| crystal | theory | N 1s shift [eV] | Si 2p shift of the right atom [eV] |
|---|---|---|---|
| NC–Si–S–Si–F surface dimer | VASP (PBE, initial state) | -0.99 | 0.78 |